Simulation summary

anatase TiO2(001) ALD starting surface with 4.7 terminal hydroxyls (OH) per nm², reaction O-TiCl3* + H2O → O-TiCl2(OH)* + HCl (co-reactant's ligand exchange; following O-H* + TiCl4 → O-TiCl3* + HCl; the grafted Ti is bonded to one O and one OH of the surface), 1.28 nm² cell | transition-state theory on ωB97M-V//r²SCAN+rVV10 (remark: r2SCAN+rVV10 missed its lab check on barriers; a higher saddle may lie on the way; the barrier may be largely the molecule's release from another site) | log10 of the rate of crossing the barrier in s⁻¹ (from the gas at 1 Torr, per free site, 200 °C): 1.4 | log10 of the rate of crossing the barrier in s⁻¹ (from the gas at 1 Torr, per free site, 300 °C): 1.5 | log10 of the rate of crossing the barrier in s⁻¹ (from the gas at 1 Torr, per free site, 400 °C): 1.6 | log10 of the rate constant of crossing the barrier in s⁻¹ (from the adsorbed state, 100 °C): -0.5 | log10 of the rate constant of crossing the barrier in s⁻¹ (from the adsorbed state, 200 °C): 2.2 | log10 of the rate constant of crossing the barrier in s⁻¹ (from the adsorbed state, 300 °C): 3.9
reaction SnOCl(g) + e⁻ → SnO⁻(g) + Cl(g) | CCSD(T)//ωB97X-D3(BJ) (remark: not checked against measurements) | thermochemical threshold energy at 0 K: 1.06 eV
polar orthorhombic (Pca21) Hf0.5Zr0.5O2 with Ce on 9.38% of the cation sites, stress-free, one quasi-random Zr15Hf14Ce3O64 cell | PBEsol | lattice constant a: 5.268 Å | lattice constant b: 5.075 Å | lattice constant c: 5.102 Å
amorphous InGaZnO4 bearing 6.9 OH groups per square nanometer, surface O atom (bonded to H and Ga, and to In of the adsorbate; 0.8 Å above the adsorbate-free surface's top heavy atom) beside intact adsorbed InCp, coverage 0.86 per nm² | PBEsol ΔSCF on r²SCAN+rVV10 geometries (remark: its lab check passed, but had no case like this; one small patch, and a learned potential made the glass; the surface is metastable, as it has a lower form; partly dissociated, with a bond stretched by over 18%) | core-level O 1s binding energy (from the vacuum level of the adsorbate-free surface, calibrated to one measured line): 536.40 eV | core-level O 1s binding-energy shift (relative to the substrate's own line): 1.76 eV
MoS2–WS2 bilayer stacked AbA–CbC with the upper WS2 layer rotated in plane by 180°, sites lettered from the bottom, anions in capitals, strained to a common lattice, doped by two symmetric gates, carriers at 300 K, atoms held fixed | rev-vdW-DF2 with spin-orbit coupling (remark: not checked against measurements) | share of the carriers on layer 1 from the bottom with 3×10¹³ holes per cm²: 0.42 | share of the carriers on layer 2 from the bottom with 3×10¹³ holes per cm²: 0.58 | share of the carriers on layer 1 from the bottom with 1×10¹³ holes per cm²: 0.41 | share of the carriers on layer 2 from the bottom with 1×10¹³ holes per cm²: 0.59 | share of the carriers on layer 1 from the bottom with 0.3×10¹³ holes per cm²: 0.41 | share of the carriers on layer 2 from the bottom with 0.3×10¹³ holes per cm²: 0.59
1:2:4 amorphous Al-Sn-Zn oxide (Al:Sn:Zn atomic ratio) | TASK (remark: a learned potential made the glass; not checked against measurements; this method's gaps are too narrow, to judge by measurements on In-Ga-Zn oxides; larger cells give narrower gaps) | calculated gap with tail states: 2.45 eV
bare Ru(0001), tricarbonyl(trimethylenemethane)ruthenium adsorbed on a full inhibitor layer of aniline (bound by aniline → C6H6N* + ½ H2; 1.9 per nm²), 1.57 nm² cell, gas at 10 Pa | transition-state theory on r²SCAN+rVV10 (remark: not checked against measurements; with estimated vibrations) | log10 of the equilibrium fractional coverage by the intact molecule, ignoring reactions (250 °C): 0.0
monoclinic Ga2O3, complex of a gallium-site vacancy and nitrogen on the oxygen site, charge +3, spin 1/2, on the Ga site with 4 O at a mean 1.84 Å and the O site with 3 Ga at a mean 1.91 Å, about Cs symmetry, nucleus: Ga with 5 O at 1.89 to 2.05 Å, 3.52 Å from the atom with the most spin, mean of 2 alike | r²SCAN on HSE06 geometries | quadrupole coupling eQVzz/h of ⁶⁹Ga: 28.6 MHz | net spin on the atom (in its Voronoi cell): 0.005 electrons